compound & space group & system & method & remark & result \\
\hline
tetragonal TaAs (tantalum arsenide) & I4₁md & freestanding NW (wire axis ∥ [100], D = 1.24 nm), longitudinal transport at 300 K, one 24-atom Ta₁₂As₁₂ unit per period & r2SCAN & not checked against measurements; partly reconstructed from the ideal cut; magnetic here, unlike the bulk, perhaps spuriously; its moments gain little, and may vanish with more k-points; very sensitive to the Fermi level & ballistic conductance (Fermi level shifted by -0.2 eV) 3.31 G₀; ballistic conductance (Fermi level shifted by -0.1 eV) 3.59 G₀; ballistic conductance (Fermi level shifted by +0.1 eV) 2.92 G₀; ballistic conductance (Fermi level shifted by +0.2 eV) 2.92 G₀ \\
tetragonal MoSi₂ (molybdenum disilicide) & I4/mmm & freestanding NW (wire axis ∥ [100], D = 1.06 nm), longitudinal transport at 300 K, one 21-atom Mo₇Si₁₄ unit per period & RPBE on rescaled r2SCAN geometries & not checked against measurements; functionals differ widely on its moments; its moments gain little, and may vanish with more k-points & ballistic conductance 5.65 G₀; ballistic conductance per cross-sectional area 0.491 ×10¹⁵ S/m²; ratio to the bulk's ballistic conductance per area 4.40; ratio to the bulk's conductivity (at the same constant relaxation time) 2.63; share of the ballistic conductance in the majority spin channel 46 % \\
W & Im-3m & free-standing 1.27 nm diameter [100] nanowire, 25 atoms per repeat, 300 K, current along the wire & PBEsol + non-self-consistent spin-orbit coupling on rescaled r2SCAN geometries & not checked against measurements & ballistic conductance 17.2 G₀; ballistic conductance per cross-sectional area 1.07 ×10¹⁵ S/m²; ratio to the bulk's ballistic conductance per area 1.20; ratio to the bulk's conductivity (at the same constant relaxation time) 0.792 \\
cubic Nb (niobium metal) & Im3̄m & freestanding NW (wire axis ∥ [111], D = 1.24 nm), periodic cell of 19 atoms, current parallel to the wire, at 300 K & r2SCAN & not checked against measurements; magnetic here, unlike the bulk, perhaps spuriously; functionals differ widely on its moments & ballistic conductance (Fermi level shifted by -0.2 eV) 17.1 G₀; ballistic conductance (Fermi level shifted by -0.1 eV) 15.7 G₀; ballistic conductance (Fermi level shifted by +0.1 eV) 15.1 G₀; ballistic conductance (Fermi level shifted by +0.2 eV) 14.8 G₀ \\